Calculations on a germanium–vacancy defect pair (Ge_Si–V_Si) in diamond cubic Si (ground-state configuration in each charge state) with DFT-HSE06 (remark: the spin is unsure) yield an Ω_rel for q = -1 with EF at the valence-band maximum of -18.6 Å3, a defect relaxation volume in charge state -1 at EF = E_CBM of -15.7 Å3, a minimum dE_f/dε over defect orientations for biaxial tensile strain in the (001) plane, q = -1, EF at the VBM of 61 meV/%, a maximum dE_f/dε over defect orientations for biaxial tensile strain in the (001) plane, q = -1, EF at the VBM of 306 meV/%, a strain sensitivity of the defect formation energy under [110] uniaxial tensile stress, signed minimum over orientations (q = -1, Fermi level at VBM) of 25 meV/% and an upper limit over orientations of the formation energy vs. tensile strain slope, uniaxial stress along [110], charge -1, Fermi energy at the valence band edge of 220 meV/%.
With DFT-r2SCAN, we obtain for lithium in an interstitial position (Li_i) in monoclinic HfO2 [P2_1/c] (ground-state configuration in each charge state) (remark: not checked against measurements) an Ω_rel for q = +1 with EF at the valence-band maximum of 2.4 Å3, a defect relaxation volume in charge state +1 at EF = E_CBM of 3.3 Å3, a sensitivity of the defect formation energy to biaxial tensile strain in the (001) plane, charge state +1, electron chemical potential at the VBM of -33 meV/% and a rate of change of formation energy with axial tensile strain, stress applied along [100] only, charge +1, electron chemical potential at the valence band maximum of -3 meV/%.
Calculations on a fluorine–oxygen defect pair (F_i–O_i) in 4H-SiC [P6_3mc] (ground-state configuration in each charge state) with DFT-HSE06 (remark: not checked against measurements) yield an Ω_rel for q = -1 with EF at the valence-band maximum of 16.3 Å3, a defect relaxation volume in charge state -1 at EF = E_CBM of 15.9 Å3, a sensitivity of the defect formation energy to biaxial tensile strain in the (001) plane, charge state -1, electron chemical potential at the VBM of -167 meV/%, a strain sensitivity of the defect formation energy under [100] uniaxial tensile stress, signed minimum over orientations (q = -1, Fermi level at VBM) of -81 meV/% and an upper limit over orientations of the formation energy vs. tensile strain slope, uniaxial stress along [100], charge -1, Fermi energy at the valence band edge of -35 meV/%.